First-principles data

compound, symmetry, case, theory, remark, substitution energy [eV]
Hf2W2C3, R-3m, "Cl substituting for C (next to 3 Hf and 3 W), 1 in 12", PW91, doubtful: it includes the strain energy of another functional's geometry, 3.14
GaIn3P3Sb, #160, "Sn_{Ga}, 1 in 4", GGA-PBEsol, doubtful: it includes the strain energy of another functional's geometry, 0.95